When Li₃Tb₃ZrS₈ (space group R3̄m, rhombohedral) is calculated with r²SCAN, the shortest Zr–S distance is 2.59 Å, the shortest Li–S distance is 2.71 Å and the shortest Tb–S distance is 2.73 Å.

When PrMnSi (space group P4/nmm, tetragonal) is calculated with r²SCAN, the shortest Mn–Si distance is 2.57 Å and the shortest Pr–Si distance is 3.11 Å.

When Ag2AuGa (space group P4/mmm) is calculated with r²SCAN, the dNN(Ag–Ag) is 2.81 Å and the shortest Au–Ga distance is 2.81 Å.

When C6H9CdCl2N3S (space group P-1) is calculated with r2SCAN+rVV10, the shortest N–H distance is 1.02 Å, the shortest C–H distance is 1.08 Å, the shortest C–N distance is 1.31 Å, the dNN(N–N) is 1.37 Å, the shortest C–S distance is 1.70 Å and the shortest H–Cl distance is 2.28 Å.